Computed values

Within harmonic transition-state theory on optB88-vdW//rev-vdW-DF2, the reaction OCCH2CC(O)O* → CCH2CC(O)O* + O* on Ir(100) (remark: the same calculation in rev-vdW-DF2 missed its lab check on barriers) is found to have a log10(k1/s⁻¹), forward step, T = 200 °C of 1.3, a log10(k1/s⁻¹), forward step, T = 300 °C of 3.1, a log10(k1/s⁻¹), forward step, T = 400 °C of 4.5 and a log10 of the reverse reaction rate per site in s⁻¹ at unit coverages and 300 °C of 3.3.
Within harmonic transition-state theory on optB88-vdW//rev-vdW-DF2, the reaction Co(Cp)* → Co(cyclo[CCHCHCHCH])* + H* on Co/Si-terminated CoSi2(110) (remark: the same calculation in rev-vdW-DF2 missed its lab check on barriers) is found to have a log10(k1/s⁻¹), forward step, T = 200 °C of 4.5, a log10(k1/s⁻¹), forward step, T = 300 °C of 6.1, a log10(k1/s⁻¹), forward step, T = 400 °C of 7.3 and a log10 of the reverse reaction rate per site in s⁻¹ at unit coverages and 300 °C of 5.4.
Within harmonic transition-state theory on r2SCAN+rVV10//rev-vdW-DF2, the dmbd (2,3-dimethylbutadiene) H-loss step Ru(dmbd)(CO)3* → Ru(CH3C(CH)C(CH2)CH3)(CO)3* + H* on Ru(10-15) precovered with 5.9 CO per nm² (1.69 nm² cell, dmbd: 2,3-dimethylbutadiene) (remark: the same calculation in rev-vdW-DF2 missed its lab check on clean surfaces' barriers; may be too fast, as any rise to the separated fragments isn't counted) is found to have a log10(k1/s⁻¹), forward step, T = 200 °C of 6.4, a log10(k1/s⁻¹), forward step, T = 300 °C of 7.7 and a log10(k1/s⁻¹), forward step, T = 400 °C of 8.6.
the reaction Rh(Cp)* → Rh* + (Cp)* on Rh(211) was studied in harmonic transition-state theory on rev-vdW-DF2 (remark: this method missed its lab check on barriers; an adsorbate's ring lies on the surface, and has nearly left its metal), where its log10(k1/s⁻¹), forward step, T = 200 °C equals 8.0, its log10(k1/s⁻¹), forward step, T = 300 °C equals 8.8 and its log10(k1/s⁻¹), forward step, T = 400 °C equals 9.4.
Within harmonic transition-state theory on r2SCAN+rVV10//rev-vdW-DF2, the reaction HBr* → Br* + H* on Mo(321) precovered with 7.2 Br per nm² (1.11 nm² cell) (remark: the same calculation in rev-vdW-DF2 missed its lab check on clean surfaces' barriers; the saddle is mainly another motion than the bond's breaking) is found to have a log10(k1/s⁻¹), forward step, T = 200 °C of 11.7, a log10(k1/s⁻¹), forward step, T = 300 °C of 11.9, a log10(k1/s⁻¹), forward step, T = 400 °C of 12.1 and a log10 of the reverse reaction rate per site in s⁻¹ at unit coverages and 300 °C of -6.7.
dissociation of adsorbed SiF3CH3 into adsorbed CH3 and SiF3 on the (110) surface of tetragonal MoSi2, Mo/Si-terminated was studied in harmonic transition-state theory on RPBE//rev-vdW-DF2 (remark: DFT didn't follow the whole path; the reactant is unbound in this method, so this means little), where its log10(k1/s⁻¹), forward step, T = 200 °C equals -2.0, its log10(k1/s⁻¹), forward step, T = 300 °C equals 0.3 and its log10(k1/s⁻¹), forward step, T = 400 °C equals 1.9.
the surface step Al(CH3)Cl* → AlCl* + CH3* on aluminum/copper-terminated θ-CuAl2(101) was studied in harmonic transition-state theory on r2SCAN+rVV10//rev-vdW-DF2 (remark: the same calculation in rev-vdW-DF2 missed its lab check on barriers), where its log10(k1/s⁻¹), forward step, T = 200 °C equals 5.5, its log10(k1/s⁻¹), forward step, T = 300 °C equals 6.6, its log10(k1/s⁻¹), forward step, T = 400 °C equals 7.3 and its log10 of the reverse reaction rate per site in s⁻¹ at unit coverages and 300 °C equals 6.4.
AlH(CH3)2* dissociation to AlH(CH3)* and CH3* on the Al-terminated RuAl(100) surface at a precoverage of 13.0 F nm⁻² (1.07 nm² surface supercell) was studied in harmonic transition-state theory on r2SCAN+rVV10//rev-vdW-DF2 (remark: the same calculation in rev-vdW-DF2 missed its lab check on clean surfaces' barriers; the surface itself rearranges; the barrier may be too high, as the path starts above the reactants' lowest state; the saddle has no imaginary mode on a rigid slab; the layer rearranges into a higher form than its reference, and a lower one may exist; the saddle is mainly another motion than the bond's breaking), where its log10(k1/s⁻¹), forward step, T = 200 °C equals -1.0, its log10(k1/s⁻¹), forward step, T = 300 °C equals 1.0 and its log10(k1/s⁻¹), forward step, T = 400 °C equals 2.5.